Simulation summary

| Crystal | Symmetry | Theory | Result |
|---|---|---|---|
| SnSeO5 | C2/c | PBEsol | me* 0.46 m₀ |
| Mn5Fe2Ni3 | P4/mmm | MEAM (force field) | volume per atom 11.8 Å^3/atom |